With DFT-r2SCAN, we obtain for intermetallic SrYZn₁₀ (space group #47) a Sr 4d partial density of states at the Fermi level per eV per Sr atom of 0.64, an Y 4d partial density of states at the Fermi level per eV per Y atom of 0.86 and a Zn 3d partial density of states at the Fermi level per eV per Zn atom of 0.007.